Calculations on BiRhSe in P213 (temperature: 300) with Boltzmann equation in PET-MAD, on a structure that the potential relaxed and DFT didn't yield a proportion of lattice thermal conductivity due to interband phonon tunnelling at 300 K (Boltzmann transport, machine-learned interatomic potential) of 0.90 %, a four-phonon scattering rate normalized to the total rate for heat-carrying phonons at 300 K (BTE with MLP force constants) of 3.3 %, a phonon mean free path at 50% cumulative lattice thermal conductivity at 300 K (BTE, machine-learning potential) of 115.0 nm, an a-axis lattice thermal conductivity at 300 K (BTE, machine-learned potential) of 10.12 W/(m·K), a lattice thermal conductivity along the b axis at 300 K from the Boltzmann transport equation with a machine-learning potential of 10.12 W/(m·K) and a c-axis κ_lat at 300 K from Boltzmann transport with a machine-learned force field of 10.12 W/(m·K). Calculations on CsSn3BiSb2 in Pnma (temperature: 300) with Boltzmann equation in PET-MAD, on a structure that the potential relaxed and DFT didn't yield a proportion of lattice thermal conductivity due to interband phonon tunnelling at 300 K (Boltzmann transport, machine-learned interatomic potential) of 9.59 %, a four-phonon scattering rate normalized to the total rate for heat-carrying phonons at 300 K (BTE with MLP force constants) of 14.5 %, a phonon mean free path at 50% cumulative lattice thermal conductivity at 300 K (BTE, machine-learning potential) of 12.6 nm, an a-axis lattice thermal conductivity at 300 K (BTE, machine-learned potential) of 0.37 W/(m·K), a lattice thermal conductivity along the b axis at 300 K from the Boltzmann transport equation with a machine-learning potential of 1.49 W/(m·K) and a c-axis κ_lat at 300 K from Boltzmann transport with a machine-learned force field of 0.28 W/(m·K). With Boltzmann equation in PET-MAD, on a structure that the potential relaxed and DFT didn't, we obtain for Ba3Sn2O7 in I4/mmm (temperature: 300) a proportion of lattice thermal conductivity due to interband phonon tunnelling at 300 K (Boltzmann transport, machine-learned interatomic potential) of 5.77 %, a four-phonon scattering rate normalized to the total rate for heat-carrying phonons at 300 K (BTE with MLP force constants) of 7.0 %, a phonon mean free path at 50% cumulative lattice thermal conductivity at 300 K (BTE, machine-learning potential) of 28.7 nm, an a-axis lattice thermal conductivity at 300 K (BTE, machine-learned potential) of 6.47 W/(m·K), a lattice thermal conductivity along the b axis at 300 K from the Boltzmann transport equation with a machine-learning potential of 6.47 W/(m·K) and a c-axis κ_lat at 300 K from Boltzmann transport with a machine-learned force field of 3.50 W/(m·K). With Boltzmann equation in PET-MAD, on a structure that the potential relaxed and DFT didn't, we obtain for CaTiWFeCoAs3 in P3m1 (temperature: 300) a proportion of lattice thermal conductivity due to interband phonon tunnelling at 300 K (Boltzmann transport, machine-learned interatomic potential) of 1.14 %, a four-phonon scattering rate normalized to the total rate for heat-carrying phonons at 300 K (BTE with MLP force constants) of 3.0 %, a phonon mean free path at 50% cumulative lattice thermal conductivity at 300 K (BTE, machine-learning potential) of 36.0 nm, an a-axis lattice thermal conductivity at 300 K (BTE, machine-learned potential) of 11.78 W/(m·K), a lattice thermal conductivity along the b axis at 300 K from the Boltzmann transport equation with a machine-learning potential of 11.78 W/(m·K) and a c-axis κ_lat at 300 K from Boltzmann transport with a machine-learned force field of 3.99 W/(m·K). With Boltzmann equation in PET-MAD, on a structure that the potential relaxed and DFT didn't, we obtain for CaGa2AlON3 in P3m1 (temperature: 300) a proportion of lattice thermal conductivity due to interband phonon tunnelling at 300 K (Boltzmann transport, machine-learned interatomic potential) of 0.00 %, a four-phonon scattering rate normalized to the total rate for heat-carrying phonons at 300 K (BTE with MLP force constants) of 3.0 %, a phonon mean free path at 50% cumulative lattice thermal conductivity at 300 K (BTE, machine-learning potential) of 74.0 nm, an a-axis lattice thermal conductivity at 300 K (BTE, machine-learned potential) of 54.05 W/(m·K), a lattice thermal conductivity along the b axis at 300 K from the Boltzmann transport equation with a machine-learning potential of 54.05 W/(m·K) and a c-axis κ_lat at 300 K from Boltzmann transport with a machine-learned force field of 26.46 W/(m·K). With Boltzmann equation in PET-MAD, on a structure that the potential relaxed and DFT didn't, we obtain for BaMg2Ga2N4 in C2/m (temperature: 300) a proportion of lattice thermal conductivity due to interband phonon tunnelling at 300 K (Boltzmann transport, machine-learned interatomic potential) of 3.00 %, a four-phonon scattering rate normalized to the total rate for heat-carrying phonons at 300 K (BTE with MLP force constants) of 7.0 %, a phonon mean free path at 50% cumulative lattice thermal conductivity at 300 K (BTE, machine-learning potential) of 46.0 nm, an a-axis lattice thermal conductivity at 300 K (BTE, machine-learned potential) of 6.95 W/(m·K), a lattice thermal conductivity along the b axis at 300 K from the Boltzmann transport equation with a machine-learning potential of 11.36 W/(m·K) and a c-axis κ_lat at 300 K from Boltzmann transport with a machine-learned force field of 5.91 W/(m·K). Calculations on Fe4Ta2O9 in P-3c1 (temperature: 300, grain: 50) with Boltzmann equation in PET-OMat, on a structure that the potential relaxed and DFT didn't yield a proportion of lattice thermal conductivity due to interband phonon tunnelling at 300 K (Boltzmann transport, machine-learned interatomic potential) of 20.68 %, a four-phonon scattering rate normalized to the total rate for heat-carrying phonons at 300 K (BTE with MLP force constants) of 8.2 %, a phonon mean free path at 50% cumulative lattice thermal conductivity at 300 K (BTE, machine-learning potential) of 17.8 nm, an a-axis lattice thermal conductivity at 300 K (BTE, machine-learned potential) of 3.11 W/(m·K), a lattice thermal conductivity along the b axis at 300 K from the Boltzmann transport equation with a machine-learning potential of 3.11 W/(m·K) and a c-axis κ_lat at 300 K from Boltzmann transport with a machine-learned force field of 3.65 W/(m·K). Calculations on CdS in F-43m (temperature: 300) with Boltzmann equation in PET-MAD, on a structure that the potential relaxed and DFT didn't yield a proportion of lattice thermal conductivity due to interband phonon tunnelling at 300 K (Boltzmann transport, machine-learned interatomic potential) of 1.32 %, a four-phonon scattering rate normalized to the total rate for heat-carrying phonons at 300 K (BTE with MLP force constants) of 41.9 %, a phonon mean free path at 50% cumulative lattice thermal conductivity at 300 K (BTE, machine-learning potential) of 162.3 nm, an a-axis lattice thermal conductivity at 300 K (BTE, machine-learned potential) of 14.02 W/(m·K), a lattice thermal conductivity along the b axis at 300 K from the Boltzmann transport equation with a machine-learning potential of 14.02 W/(m·K) and a c-axis κ_lat at 300 K from Boltzmann transport with a machine-learned force field of 14.02 W/(m·K). As measured, CdS (greenockite, P63mc) has a thermal conductivity of 14 W/(m K) (in the basal plane) and a thermal conductivity of 16 W/(m K) (along c). Calculations on CsBaCdGaTe4 in C2/c (temperature: 300) with Boltzmann equation in PET-MAD, on a structure that the potential relaxed and DFT didn't yield a proportion of lattice thermal conductivity due to interband phonon tunnelling at 300 K (Boltzmann transport, machine-learned interatomic potential) of 46.50 %, a four-phonon scattering rate normalized to the total rate for heat-carrying phonons at 300 K (BTE with MLP force constants) of 12.8 %, a phonon mean free path at 50% cumulative lattice thermal conductivity at 300 K (BTE, machine-learning potential) of 8.8 nm, an a-axis lattice thermal conductivity at 300 K (BTE, machine-learned potential) of 0.30 W/(m·K), a lattice thermal conductivity along the b axis at 300 K from the Boltzmann transport equation with a machine-learning potential of 0.34 W/(m·K) and a c-axis κ_lat at 300 K from Boltzmann transport with a machine-learned force field of 0.27 W/(m·K). With Boltzmann equation in PET-MAD, on a structure that the potential relaxed and DFT didn't, we obtain for Mg2Zr2B2TeO12 in C2 (temperature: 300) a proportion of lattice thermal conductivity due to interband phonon tunnelling at 300 K (Boltzmann transport, machine-learned interatomic potential) of 4.42 %, a four-phonon scattering rate normalized to the total rate for heat-carrying phonons at 300 K (BTE with MLP force constants) of 1.9 %, a phonon mean free path at 50% cumulative lattice thermal conductivity at 300 K (BTE, machine-learning potential) of 43.9 nm, an a-axis lattice thermal conductivity at 300 K (BTE, machine-learned potential) of 7.85 W/(m·K), a lattice thermal conductivity along the b axis at 300 K from the Boltzmann transport equation with a machine-learning potential of 7.02 W/(m·K) and a c-axis κ_lat at 300 K from Boltzmann transport with a machine-learned force field of 7.42 W/(m·K). Calculations on NaTaO2 in P-6m2 (temperature: 300) with Boltzmann equation in PET-MAD, on a structure that the potential relaxed and DFT didn't yield a proportion of lattice thermal conductivity due to interband phonon tunnelling at 300 K (Boltzmann transport, machine-learned interatomic potential) of 0.00 %, a four-phonon scattering rate normalized to the total rate for heat-carrying phonons at 300 K (BTE with MLP force constants) of 8.0 %, a phonon mean free path at 50% cumulative lattice thermal conductivity at 300 K (BTE, machine-learning potential) of 68.2 nm, an a-axis lattice thermal conductivity at 300 K (BTE, machine-learned potential) of 61.51 W/(m·K), a lattice thermal conductivity along the b axis at 300 K from the Boltzmann transport equation with a machine-learning potential of 61.51 W/(m·K) and a c-axis κ_lat at 300 K from Boltzmann transport with a machine-learned force field of 8.47 W/(m·K). With Boltzmann equation in PET-OMat, on a structure that the potential relaxed and DFT didn't, we obtain for Mg4VO5 in R-3m (temperature: 300) a proportion of lattice thermal conductivity due to interband phonon tunnelling at 300 K (Boltzmann transport, machine-learned interatomic potential) of 3.23 %, a four-phonon scattering rate normalized to the total rate for heat-carrying phonons at 300 K (BTE with MLP force constants) of 10.4 %, a phonon mean free path at 50% cumulative lattice thermal conductivity at 300 K (BTE, machine-learning potential) of 16.7 nm, an a-axis lattice thermal conductivity at 300 K (BTE, machine-learned potential) of 22.29 W/(m·K), a lattice thermal conductivity along the b axis at 300 K from the Boltzmann transport equation with a machine-learning potential of 22.29 W/(m·K) and a c-axis κ_lat at 300 K from Boltzmann transport with a machine-learned force field of 15.23 W/(m·K).